Computed values

Calculations on F on O's site next to Ge on Y's site in cubic Y2O3 (Ia-3) (charge -1, spin 1/2, on the Y site with 6 O at a mean 2.28 Å, about C1 symmetry, nucleus: Y with 1 F at 2.22 Å and 5 O at 2.23 to 2.34 Å, 3.48 Å from the atom with the most spin) with DD-PBE0 on HSE06 geometries (remark: the isotropic part lacks core polarization) yield an A_iso(⁸⁹Y) of -10.7 MHz and a ⁸⁹Y uniaxial hyperfine constant (A∥ − a_iso)/2 of -1.72 MHz.
With PBEsol on HSE06 geometries, we obtain for a defect pair of Y on the Al site and N on the O site in α-Al₂O₃ (charge 0, spin 1/2, about C1 symmetry, nucleus: Y with 5 O at 2.06 to 2.28 Å and 1 N at 2.31 Å, part of the defect, 2.31 Å from the atom with the most spin) (remark: the isotropic part lacks core polarization) an A_iso(⁸⁹Y) of -25.3 MHz and a ⁸⁹Y uniaxial hyperfine constant (A∥ − a_iso)/2 of -7.71 MHz.
With r2SCAN on HSE06 geometries, we obtain for a defect pair of Y on the Hf site and N on the O site in HfZrO₄ (hafnium zirconium oxide) (Pc) (polar orthorhombic phase, Hf and Zr in alternate (001) planes, charge +3, spin 1/2, on the O site with 2 Hf and 1 Zr at a mean 2.11 Å, about C1 symmetry, nucleus: Y with 7 O at 2.09 to 2.77 Å and 1 N at 2.34 Å, part of the defect, 2.34 Å from the atom with the most spin) (remark: the isotropic part lacks core polarization) an A_iso(⁸⁹Y) of -4.00 MHz and a ⁸⁹Y uniaxial hyperfine constant (A∥ − a_iso)/2 of -3.32 MHz.
Calculations on Ca on Al's site next to Y on Al's site in wurtzite AlN (P63mc) (charge +1, spin 1, about Cs symmetry, nucleus: Y with 5 N at 2.13 to 2.96 Å, part of the defect, 4.67 Å from the atom with the most spin) with PBEsol on HSE06 geometries (remark: the isotropic part lacks core polarization) yield an A_iso(⁸⁹Y) of 0.95 MHz and a ⁸⁹Y uniaxial hyperfine constant (A∥ − a_iso)/2 of -1.05 MHz.
Calculations on a defect pair of Y on the Hf site and Al on the Hf site in o-HfO₂ (Pca2₁) (charge -1, spin 1/2, about C1 symmetry, nucleus: Y with 7 O at 2.13 to 2.56 Å, part of the defect, 2.56 Å from the atom with the most spin) with r2SCAN on HSE06 geometries (remark: this charge is never the stable one; the electron may be partly the host's own; the isotropic part lacks core polarization) yield an A_iso(⁸⁹Y) of -0.01 MHz and a ⁸⁹Y uniaxial hyperfine constant (A∥ − a_iso)/2 of -1.12 MHz.
With PBEsol on HSE06 geometries, we obtain for Sr on La's site next to Y on La's site in hexagonal La2O3 (P-3m1) (charge 0, spin 1/2, about C1 symmetry, nucleus: Y with 6 O at 2.21 to 2.47 Å, part of the defect, 2.42 Å from the atom with the most spin) (remark: a lower, rearranged state exists; the isotropic part lacks core polarization) an A_iso(⁸⁹Y) of 7.10 MHz and a ⁸⁹Y uniaxial hyperfine constant (A∥ − a_iso)/2 of 0.21 MHz.